Simulation summary

Within r2SCAN+rVV10, Zn3In2Se6 (P3m1) is found to have a G of 21 GPa and an E-modulus of 55 GPa.
ScRuGe₂ (Pbam) was studied in r2SCAN, where its G equals 83 GPa and its E-modulus equals 210 GPa.
PbMg₂₄Zn₄Ni₃O₃₂ (I4/mmm) was studied in r2SCAN+U, where its G equals 113 GPa and its E-modulus equals 276 GPa.
SrRu2Sb2 (I4/mmm) was studied in r2SCAN+rVV10, where its G equals 50 GPa and its E-modulus equals 127 GPa.
Within r2SCAN, phenakite-type Be₂GeO₄ is found to have a G of 88 GPa and an E-modulus of 225 GPa.
Sc₄PSe₃ (Cmmm) was studied in r2SCAN, where its G equals 55 GPa and its E-modulus equals 136 GPa.
Within r2SCAN, BaSiO₃ (barium metasilicate) (P2₁2₁2₁) is found to have a G of 31 GPa and an E-modulus of 80 GPa.
Sr₂Mg₂Bi₃ (C2/m) was studied in r2SCAN+rVV10, where its G equals 23 GPa and its E-modulus equals 56 GPa.
Within r2SCAN+U, K2Cu3Ge5O14 (P-1) is found to have a G of 34 GPa and an E-modulus of 87 GPa.
Within r2SCAN, HfTa₃C₂ (P3̄m1) is found to have a G of 94 GPa and an E-modulus of 249 GPa.
HfMoMn (Imma) was studied in r2SCAN, where its G equals 73 GPa and its E-modulus equals 191 GPa.
Ag16Hg8CoSi7O32 (P1) was studied in r2SCAN, where its G equals 16 GPa and its E-modulus equals 44 GPa.
Within r2SCAN+U, GdVO3 (Pnma) is found to have a G of 90 GPa and an E-modulus of 234 GPa.
KPdSn₂ (Cmcm) was studied in r2SCAN, where its G equals 17 GPa and its E-modulus equals 44 GPa.
Within r2SCAN+rVV10, LaRuSi (P4/nmm) is found to have a G of 41 GPa and an E-modulus of 105 GPa.
Within r2SCAN, Cd₃V₂O₈ (cadmium orthovanadate) (Cmce) is found to have a G of 37 GPa and an E-modulus of 100 GPa.
Within r2SCAN+rVV10, orthorhombic tin(II) selenide (Pnma) is found to have a G of 19 GPa and an E-modulus of 48 GPa. In the lab, it shows a shear modulus of 16 GPa (α) and a Young's modulus of 26.4 GPa (ultrasonic pulse echo).
Pt₂Al (Pmma) was studied in r2SCAN, where its G equals 95 GPa and its E-modulus equals 249 GPa.
Within r2SCAN, InGaAsP (R3m) is found to have a G of 39 GPa and an E-modulus of 99 GPa.
Nb4NiSi (P4/mcc) was studied in r2SCAN+rVV10, where its G equals 113 GPa and its E-modulus equals 286 GPa.
HfOsAs (F-43m) was studied in r2SCAN, where its G equals 56 GPa and its E-modulus equals 152 GPa.
Within r2SCAN, NaIrO3 (Cmcm) is found to have a G of 57 GPa and an E-modulus of 147 GPa.
Ag₇FeCr₈Zr₈S₃₂ (Fmm2) was studied in r2SCAN, where its G equals 26 GPa and its E-modulus equals 71 GPa.
Within r2SCAN+rVV10, K₂PdTe₂ (Immm) is found to have a G of 11 GPa and an E-modulus of 30 GPa.
Within r2SCAN, Y₃NiAl₃Ge₂ (P6̄2m) is found to have a G of 63 GPa and an E-modulus of 153 GPa.
Within r2SCAN, Pt₅PbSi (P4/mmm) is found to have a G of 58 GPa and an E-modulus of 159 GPa.
Within r2SCAN, Zr₂ZnAs (Amm2) is found to have a G of 68 GPa and an E-modulus of 174 GPa.
CuGeAsS (Pmn2₁) was studied in r2SCAN+rVV10, where its G equals 40 GPa and its E-modulus equals 102 GPa.
ScTaO₄ (scandium orthotantalate) (Cmmm) was studied in r2SCAN, where its G equals 102 GPa and its E-modulus equals 263 GPa.
Within r2SCAN+rVV10, Nd₃AlSe₆ (Cmc2₁) is found to have a G of 25 GPa and an E-modulus of 66 GPa.
layered lithium niobite was studied in r2SCAN+rVV10, where its G equals 116 GPa and its E-modulus equals 284 GPa.
Within r2SCAN+U, Sr₂LaFe₂O₇ (I4/mmm) is found to have a G of 81 GPa and an E-modulus of 207 GPa.